First-principles data

H* on Al/Ru-terminated RuAl(110) (hydrogen coverage of 1.3 nm⁻², most stable position) was studied in rev-vdW-DF2, where its ν_min(H) (lowest of 3 modes, fixed host) equals 411 cm-1, its intermediate frequency among the three frozen-host vibrational modes of the hydrogen atom equals 1071 cm-1 and its highest of the three H normal-mode frequencies in a rigid host equals 1151 cm-1.
H at a subsurface interstitial site of the Ni/Si-terminated NiSi(010) surface (lattice axes b < a < c, H coverage 10.4 nm⁻² (6 atoms per cell), most weakly bound adatom in its most stable site up to 2.15 Å deep, other adatoms remaining on the surface) was studied in rev-vdW-DF2, where its ν_min(H) (lowest of 3 modes, fixed host) equals 646 cm-1, its intermediate frequency among the three frozen-host vibrational modes of the hydrogen atom equals 1017 cm-1 and its highest of the three H normal-mode frequencies in a rigid host equals 1186 cm-1.
subsurface H interstitial in Si/Ti-terminated C54-TiSi2(131) (axes a < b < c, 1.4 H atoms/nm², most stable site at most 2.15 Å below the surface) was studied in rev-vdW-DF2, where its ν_min(H) (lowest of 3 modes, fixed host) equals 503 cm-1, its intermediate frequency among the three frozen-host vibrational modes of the hydrogen atom equals 1107 cm-1 and its highest of the three H normal-mode frequencies in a rigid host equals 1405 cm-1.
subsurface interstitial H under the Cu(100) surface (the most weakly bound atom of an adsorbed layer of 10.2 H atoms/nm² (6 per cell), with the others left on the surface, most stable site up to 2.15 Å deep) was studied in rev-vdW-DF2 (remark: a host atom moved far off its site; metastable, as a structure with another adatom moved lies lower), where its ν_min(H) (lowest of 3 modes, fixed host) equals 470 cm-1, its intermediate frequency among the three frozen-host vibrational modes of the hydrogen atom equals 721 cm-1 and its highest of the three H normal-mode frequencies in a rigid host equals 1257 cm-1.
Within rev-vdW-DF2, atomic H on the Mo(100) surface (1.3 H atoms/nm², most stable site) is found to have a ν_min(H) (lowest of 3 modes, fixed host) of 364 cm-1, an intermediate frequency among the three frozen-host vibrational modes of the hydrogen atom of 1044 cm-1 and a highest of the three H normal-mode frequencies in a rigid host of 1227 cm-1.
the TS for H hopping inward at the stepped Rh(211) face (θ_H = 1.4 atoms/nm², between the lowest energy minima in the depth ranges 0–2.15 Å and 2.15–4.3 Å) was studied in rev-vdW-DF2, where its lower frequency of the two H modes orthogonal to the reaction coordinate in a rigid host equals 1535 cm-1 and its ν⊥(H) (higher of two modes perpendicular to the path, fixed host) equals 1648 cm-1.